First-principles data

SCAN predicts that CsKSn4Cl10 (I422) (remark: doubtful: it includes the strain energy of another functional's geometry) has an energy relative to the composition-weighted average of KSn2Cl5 and CsSn2Cl5 in their I4/mcm forms of 2.448 meV atom⁻¹.